Computed values

Calculations on LaRuGa [P4/nmm] with r2SCAN yield a bare Drude plasma energy of 2.15 eV, a minimum unscreened plasma energy over polarizations of 2.02 eV, a position of the lowest plasmon resonance of 12.64 eV, a total solar absorptance of an opaque surface of 48 %, a light transmittance τv of a 10 nm layer of 22 % and a hyperbolic bandwidth of 0.00 eV. Calculations on Mg4PdIn2 [Cmmm] with r2SCAN yield a bare Drude plasma energy of 5.55 eV, a minimum unscreened plasma energy over polarizations of 5.07 eV, a position of the lowest plasmon resonance of 11.65 eV, a −Re(ε)/Im(ε) at a wavelength of 633 nm of 0.37, a total solar absorptance of an opaque surface of 29 % and a light transmittance τv of a 10 nm layer of 20 %. Calculations on VMn3Ru4 [Pmmm] with r2SCAN yield a bare Drude plasma energy of 4.53 eV, a minimum unscreened plasma energy over polarizations of 4.21 eV, a position of the lowest plasmon resonance of 9.87 eV, a total solar absorptance of an opaque surface of 37 %, a light transmittance τv of a 10 nm layer of 11 % and a hyperbolic bandwidth of 0.00 eV. With r2SCAN, we obtain for TaReSi [P-62m] a bare Drude plasma energy of 2.96 eV, a minimum unscreened plasma energy over polarizations of 2.33 eV, a total solar absorptance of an opaque surface of 46 %, a light transmittance τv of a 10 nm layer of 16 % and a mean interband ε″ (800–2500 nm) of 32.